CrRh2Sb (chromium rhodium antimonide) in I4/mmm, Cu-for-Cr substitution (CuCr), 1/8 substitution by DFT (r2SCAN) -> density of states N(E) averaged over approximately EF ± 0.4 eV 0.475 states/eV per atom, spin polarisation near the Fermi level 9.41 %, net spin magnetic moment per cell 4.345 μB, largest local magnetic moment (spin contribution) 3.483 μB
Bi4Se4I3Cl in Pm by DFT-PBEsol -> V/N 31.3 Å³/atom
intermetallic MgCe in Pm-3m by PBEsol+SOC -> density of states N(E) averaged over approximately EF ± 0.2 eV 5.115 states/eV per atom, magnitude of the largest atomic orbital magnetic moment 0.538 μB
(100)-oriented LaZnPO surface in P4/nmm, 6.0 Å thick film by DFT-PBEsol -> calculated band gap Eg 0.59 eV; vs measured: bulk LaZnPO (P4/nmm): band gap = 1.5 eV (approximate)
SnGe3 (tin germanide) in P3m1, neutral Sn-on-Ge antisite defect (SnGe) (site 2 of 6), supercell of 32 atoms by DFT-PBEsol -> density of states N(E) averaged over approximately EF ± 0.4 eV 0.174 states/eV per atom
Pd14ZnAs (palladium zinc arsenide) in Amm2, neutral Pd vacancy (VPd) (site 6 of 7), pure-element reservoirs, 32-atom supercell by hybrid DFT (HSE06) (remark: doubtful: it includes the strain energy of another functional's geometry) -> formation enthalpy 1.15 eV
(001)-oriented intermetallic Ta2WMo8 surface in C2/m, 6.8 Å thick film by r²SCAN+SOC (remark: doubtful: it includes the strain energy of another functional's geometry) -> surface energy σ 3.54 J/m²
ZnAlPS in R3m, (11-20) surface, 17.2 Å film by HISS -> calculated minimum direct energy gap 3.275 eV